DFT results

ωB97M-V//r2SCAN+rVV10 gives the reaction O-H* + Hf(NMe2)4 → O-Hf(NMe2)3* + HNMe2 (Hf(NMe2)4 = tetrakis(dimethylamido)hafnium) at a full inhibitor layer of 1,2-ethanedithiol (bound by ethanedithiol + OH* → C2H5S2* + H2O; 3.3 per nm²) on a-HfO2 with a surface OH coverage of 6.7 per nm² (1.19 nm² periodic slab model) (remark: not checked against measurements; a surface atom is drawn up, over an unknown barrier; one patch of a glass that a learned potential made) a ΔE_rxn (separated reactants → adsorbed products) of -1.16 eV and a net reaction energy with reactants and products at infinite separation of -0.35 eV.

rev-vdW-DF2//r2SCAN+rVV10 predicts that the reaction [C4H9S]* + AlMe3 → Me* + [C4H9S]AlMe2 (AlMe3 = trimethylaluminium) at a full inhibitor layer of butanethiol (bound by BuSH → C4H9S* + ½ H2; 6.1 per nm²) on bare W(110) slab (1.48 nm² periodic slab model) (remark: not checked against measurements) has a ΔE_rxn (separated reactants → adsorbed products) of 2.10 eV.

rev-vdW-DF2//r2SCAN+rVV10 predicts that the reaction CCTBA → C12H9Co2O6* + H* (by C-H scission; CCTBA = dicobalt hexacarbonyl tert-butylacetylene) at a full inhibitor layer of (dimethylamino)trimethylsilane (bound by SiMe3(NMe2) → SiC5H14N* + ½ H2; 1.9 per nm²) on bare Ru(0001) slab (1.57 nm² periodic slab model) (remark: not checked against measurements; other bonds change too; the inhibitors move aside, over an unknown barrier) has a ΔE_rxn (separated reactants → adsorbed products) of -2.37 eV.

r2SCAN+rVV10 gives the reaction SiC5H14N* → SiC4H12N* + CH* + H* at a full inhibitor layer of (dimethylamino)trimethylsilane (bound by SiMe3(NMe2) → SiC5H14N* + ½ H2; 1.9 per nm²) on bare Ir(111) slab (1.59 nm² periodic slab model) (remark: this method missed its lab check on layers' densities and losses; other bonds change too; the products may lie far above their lowest places) an energy of reaction to the adsorbed products of -1.08 eV.

HSE06-D3(BJ)//r2SCAN+rVV10 gives the reaction C3H9Si* + HNMe2 → C5H15NSi + H* (HNMe2 = dimethylamine) at a full inhibitor layer of (dimethylamino)trimethylsilane (bound by SiMe3(NMe2) + H* → SiC3H9* + C2H7N; 0.7 per nm²) on methylated a-SiO2 (SiOCH model) with 2.8 Si-CH3 and 1.4 OH per nm² (1.45 nm² periodic slab model) (remark: r2SCAN+rVV10 missed its lab check on layers' densities and losses; one patch of a glass that a learned potential made; the slab may have a lower form) a ΔE_rxn (separated reactants → adsorbed products) of 0.29 eV, a net reaction energy with reactants and products at infinite separation of 1.11 eV and a byproduct desorption energy, E_des of 0.82 eV.

RPBE//r2SCAN+rVV10 gives the reaction SiMe2(NMe2)2 → C6H17N2Si* + H* (by C-H scission, with the H going to the surface's N; SiMe2(NMe2)2 = bis(dimethylamino)dimethylsilane) on bare cubic TaN(100), distorted (1.54 nm² cell) (remark: not checked against measurements; a structure isn't fully relaxed; its electronic state is in doubt; the ideal slab's distortion is peculiar to this cell) a ΔE_rxn (separated reactants → adsorbed products) of 0.84 eV.

r2SCAN+rVV10 gives the reaction Ru(chd)(CO)3 → Ru(CO)3* + chd* (Ru(chd)(CO)3 = tricarbonyl(1,3-cyclohexadiene)ruthenium) at a full inhibitor layer of acetylacetone (enol) (bound by Hacac → C5H7O2* + ½ H2; 2.7 per nm²) on bare Cu(111) (1.48 nm² cell) (remark: not checked against measurements; the inhibitors move aside, over an unknown barrier) a ΔE_rxn (separated reactants → adsorbed products) of -0.67 eV.

optB88-vdW//r2SCAN+rVV10 gives the reaction Ru(tmm)(CO)3 → RuC6H6O2* + CO* (Ru(tmm)(CO)3 = tricarbonyl(trimethylenemethane)ruthenium) at a full inhibitor layer of aniline (bound by aniline → C6H6N* + ½ H2; 3.9 per nm²), less one molecule per cell, on Mo(110), with half a layer of O in threefold hollows (2×1) (1.82 nm² cell) (remark: not checked against measurements) a ΔE_rxn (separated reactants → adsorbed products) of 0.19 eV.

r2SCAN+rVV10 predicts that the reaction C4H9S* + H2 → BuSH + H* at a full inhibitor layer of butanethiol (bound by BuSH + OH* → C4H9S* + H2O; 4.1 per nm²) on amorphous MoO3 with 4.1 OH/nm² (model of the native oxide on Mo) (1.46 nm² periodic slab model) (remark: this method missed its lab check on layers' densities and losses; one patch of a glass that a learned potential made) has a ΔE_rxn (separated reactants → adsorbed products) of 1.04 eV, a net reaction energy with reactants and products at infinite separation of 1.37 eV and a byproduct desorption energy, E_des of 0.33 eV.

optB88-vdW//r2SCAN+rVV10 gives the reaction Si3H8 → SiH2(SiH3)* + SiH3* (opening one of the surface's Si-Si bonds) on Si(110), with one H on each top Si atom (1.25 nm² cell) (remark: not checked against measurements) a reaction energy from the separated reactants to the adsorbed products, with the surface annealed of 0.61 eV.

r2SCAN+rVV10 gives the reaction O-H* + Hf(NO3)4 → O-Hf(NO3)3* + HNO3 on native cobalt oxide, modelled as wurtzite CoO(0001) with 5.7 bridging OH/nm² (1.40 nm² periodic slab model) (remark: not checked against measurements) a ΔE_rxn (separated reactants → adsorbed products) of -1.70 eV, a net reaction energy with reactants and products at infinite separation of -1.43 eV and a byproduct desorption energy, E_des of 0.28 eV.

r2SCAN+rVV10 gives the reaction Ru(acac)2(CO)2 → C12H13O6Ru* + H* (by C-H scission, with the H going to the surface's N; Ru(acac)2(CO)2 = bis(acetylacetonato)dicarbonylruthenium) on bare TiN(100) (1.78 nm² cell) (remark: not checked against measurements) a reaction energy from the separated reactants to the adsorbed products, with the surface annealed of -2.98 eV.

rev-vdW-DF2//r2SCAN+rVV10 predicts that the reaction O-[C3H9Si]* + Hf(NMe2)4 → O-Hf(NMe2)3* + [C3H9Si]NMe2 (Hf(NMe2)4 = tetrakis(dimethylamido)hafnium) at a full inhibitor layer of (dimethylamino)trimethylsilane (bound by SiMe3(NMe2) + H* → SiC3H9* + C2H7N; 2.3 per nm²), less one molecule per cell, on hydroxylated rutile SnO2(110), with 4.7 terminal OH and 4.7 bridging OH per nm² (1.29 nm² cell) (remark: not checked against measurements; other bonds change too; sensitive to the slab's thickness) has a ΔE_rxn (separated reactants → adsorbed products) of -0.95 eV and a net reaction energy with reactants and products at infinite separation of -1.11 eV.

rev-vdW-DF2//r2SCAN+rVV10 gives the reaction Mo(CO)3(cht·H)* + H2 → MoH(CO)3* + cht·H2 on amorphous WO3 with 4.1 OH per nm² (a model of tungsten's native oxide), carrying the product of O-H* + Mo(cht)(CO)3 → O-Mo(CO)3(cht·H)* (1.46 nm² periodic slab model) (remark: not checked against measurements; one patch of a glass that a learned potential made; other bonds change too; the precursor's own reaction is doubtful) a ΔE_rxn (separated reactants → adsorbed products) of -0.20 eV, a net reaction energy with reactants and products at infinite separation of 0.68 eV and a byproduct desorption energy, E_des of 0.88 eV.

rev-vdW-DF2//r2SCAN+rVV10 gives the reaction HfCl4 → HfCl3* + Cl* at a full inhibitor layer of butanethiol (bound by BuSH → C4H9S* + H*; 3.6 per nm²), less one molecule per cell, on bare CoSi2(111), ending in a Si-Co-Si trilayer (1.10 nm² cell) (remark: not checked against measurements) a ΔE_rxn (separated reactants → adsorbed products) of -0.69 eV.

HSE06-D3(BJ)//r2SCAN+rVV10 gives the reaction O-H* + MoO2Cl2 → O-MoO2Cl* + HCl at a full inhibitor layer of octylphosphonic acid (bound by OctPO3H2 → OctPO3H2*; 4.5 per nm²) on a-Al2O3 with a surface OH coverage of 7.2 per nm² (1.11 nm² periodic slab model) (remark: not checked against measurements; one patch of a glass that a learned potential made; the reference layer relaxed to a lower form; the slab has a lower form) a net reaction energy with reactants and products at infinite separation of 2.05 eV.